Calculated properties

CN on Ru(0001)
functional: rev-vdW-DF2
net Bader charge on the adsorbate: -0.77 e
work function change on adsorption (one adsorbate per 1.02 nm²): 0.18 eV
highest harmonic wavenumber of the adsorbate: 1589 cm-1

CH3CCHCCH on Mo(321)
functional: rev-vdW-DF2
net Bader charge on the adsorbate: -1.74 e
work function change on adsorption (one adsorbate per 1.11 nm²): -0.33 eV
highest harmonic wavenumber of the adsorbate: 2967 cm-1